First-principles data

When La at the Sc position in Sc₂TiSnN (P4/mmm, tetragonal) (1 in 12) is calculated with N12, the average DOS within approximately ±0.4 eV of the Fermi level is 0.874 states/eV per atom.
When Np (Pnma) is calculated with MVS, the average DOS within approximately ±0.2 eV of the Fermi level is 1.795 states/eV per atom.
When a neutral Cl vacancy (site 1 of 2) in Cs4Cl3Br (I4/mmm) (32-atom cell, from the pure elements) is calculated with DFT-PBEsol, the defect formation energy is 4.37 eV.
When Cd₃Al₂GaBi₃Te₃ (Cm, monoclinic) is calculated with SevenNet-l3i5 (machine-learned potential), the bulk elastic modulus is 35 GPa.
When the Pb₇S₅Se₂(110) surface (P1̄, triclinic) (8.2 Å film) is calculated with DFT-PBEsol, the electron affinity χ is 3.72 eV.
We ran rVV10 on Ge₄Te₃Se (R3̄m, rhombohedral) and found that its elastic constant C44 is 12.54 GPa, its highest Γ-point phonon frequency of the simulation cell is 205.0 1/cm, its enthalpy of mixing ΔH_mix from the R3̄m end members GeTe and GeSe is 6.052 meV/atom and its ν_VRH is 0.240.
We ran DFT (r2SCAN) on Pd substituting for Co in La6IrCo (R-3) (1 in 4) and found that its substitutional energy is -1.31 eV.
When H at the O position in scheelite-type ZrSiO₄ (1 in 16) is calculated with AM05, the net magnetic moment of the simulation cell (spin only) is 1 Bohr magnetons and the max. atomic spin moment m_s is 0.400 Bohr magnetons.
When Sc₆ZnSe₅ (C2/m, monoclinic) is calculated with hybrid DFT (HSE06), the calculated energy gap is 0.00 eV.
When a neutral missing O atom (site 1 of 3) in KGaCr₂O₈ (C2/m, monoclinic) (36-atom cell) is calculated with HISS (remark: doubtful), the calculated largest E_g near the Fermi energy is 2.838 eV.
When the CePd₂Si₂(100) surface (I4/mmm, tetragonal) (4.1 Å film) is calculated with HISS, the average DOS within approximately ±0.2 eV of the Fermi level is 0.534 states/eV per atom, the degree of spin polarisation around E_F is -13.21 % and the max. atomic spin moment m_s is 0.996 Bohr magnetons.
We ran DFT (r2SCAN) on a neutral C antisite on the N site (site 1 of 2) in Zr₈Al₂C₃N₃ (P3̄m1, trigonal) (48-atom cell, from the pure elements) and found that its defect formation energy is 1.43 eV.
We ran hybrid DFT (HSE06) on Sr2AlInBi4 (Pmma) and found that its calculated energy gap is 0.00 eV.
We ran HSE12 on the Fe₄GaAl₅(110) surface (P4/mmm, tetragonal) (6.2 Å film) and found that its calculated energy gap is 0.00 eV.
We ran hybrid DFT (HSE06) on Cl at the F position in KBrF₄ (I4/mcm, tetragonal) (1 in 16) and found that its unit cell dimension a is 6.386 angstrom, its c-axis length is 11.34 angstrom, its avg. dopant–NN distance is 2.275 angstrom and its ΔV/V (per-atom volumes) is 5.226 %.
We ran DFT-PBEsol on neutral interstitial Cu in AgCu₂SbS₄ (I4̄2m, tetragonal) (32-atom cell, from the pure elements) and found that its defect formation energy is 0.85 eV.
We ran DFT-PBEsol on the (100) surface of Sr2Cu2CoO2S2 (I4/mmm) (5.7 Å film) and found that its γ_surf is 0.95 J/m^2.
When the YSc₂S₃(112̄0) surface (P3̄m1, trigonal) (7.4 Å film) is calculated with HSE12s, the vacuum work function is 2.88 eV.
When Ti₆Co₇ (R3̄m, rhombohedral) is calculated with MACE-MPA-0 (machine-learned potential), the formation energy is -0.31 eV/atom.
When Y at the La position in LaRuSi₂ (P2₁/m, monoclinic) (1 in 8) is calculated with DFT (r2SCAN), the unit cell dimension a is 4.530 angstrom, the unit-cell edge length b is 4.101 angstrom, the c-axis length is 8.355 angstrom, the doped-site bond distance d_avg, averaged over the 17 nearest neighbours is 3.340 angstrom and the ΔV/V (per-atom volumes) is -0.964 %.
When In₃NPAs (Cm, monoclinic) is calculated with vdW-DF3-opt2, the calculated energy gap between occupied and unoccupied states is 0.000 eV.
We ran DFT (r2SCAN) on a neutral B interstitial defect in Cu₁₄AlSn (Amm2, orthorhombic) (48-atom cell) and found that its largest displacement of a host atom is 0.424 angstrom.
When a sheet of Ge3S2I2 (C2/m) (1 layer) is calculated with hybrid DFT (HSE06), the electron band mass is 0.16 m_e.
We ran DFT (r2SCAN) on Hf at the W position in Nb₄WC₂N₃ (P6̄m2, hexagonal) (1 in 4) and found that its unit cell dimension a is 2.980 angstrom, its c-axis length is 14.35 angstrom, its doped-site bond distance d_avg, averaged over the 6 nearest neighbours is 2.224 angstrom and its ΔV/V (per-atom volumes) is 0.633 %.